DFT results

FeNi5Pt (No. 44) was studied in SevenNet-0 (machine-learned potential), where its V/N equals 11.7 Å³ per atom.
Within HSE06, a neutral As-on-P antisite (As_P) (site 2 of 4) in Ga7P4As3 (No. 8) (42-atom supercell) is found to have a calculated largest spacing between adjacent energy levels near the Fermi level of 1.966 eV and a calculated electronic gap between occupied and empty levels of 1.966 eV.